Simulation summary

[GGA-PBE] BaSrTi2O6 [P4mm], Pb substituting for Sr, 1 in 4: substitution energy E_sub = 4.2 eV
[r²SCAN] HAl5O8 [P63mc], neutral O vacancy (site 3 of 4), 28-atom cell, from the pure elements: energy of formation = 7.4 eV
[GGA-PBEsol] In2GaAlSb4 [P3m1], (11-20) surface, 11.2 Å film: surface energy γ = 0.4 J m-2
[GGA-PBE] Sc2AlN3 [I4/mmm, no. 139], neutral missing N atom (next to 4 Al and 2 Sc), 30 atoms/cell: average outward relaxation of the first-neighbor shell around the defect = 0.106 Å, largest displacement of a host atom = 0.267 Å